(101)-oriented alpha-cristobalite SiO2 with 4.9 Q3 Si-OH surface sites per nm², band of the Si-O stretch of O bonded to Hf and Si (mixed with the symmetric Hf-O stretch of O bonded to Hf and Si; the higher in wavenumber of 2 such; one mode per cell) at the reacting site after the step Hf-O-H* + SiH3(NiPr2) → Hf-O-SiH3* + HNiPr2 (earlier: HfCl4 binds at O-H and loses Cl as HCl, then H2O replaces the grafted group's Cl with OH, releasing HCl (three times)), 1.6 nm² surface cell / r²SCAN+rVV10 (remark: the product may have lower forms) / ⟨d⟩ of the stretching bonds: 1.622 angstrom / Cartesian interatomic force constant along the bond: 25.8 eV/Å² / weight of the assigned motion in the band: 58 %